Computed values

Task: estimate the HSE06 result for Pd substituting for Ti in rutile (titanium dioxide) (net spin 1 μB at charge -1 and 2 μB at charge -2) (remark: a lower electronic state was found; depends on the cell's size; the host also self-traps holes; from an extrapolated curve; such barriers missed their lab check, and real ones can be far lower).
Answer: ΔE_b for hole capture, q = -2 (classical, from potential energy curves along the configuration coordinate) 0.20 eV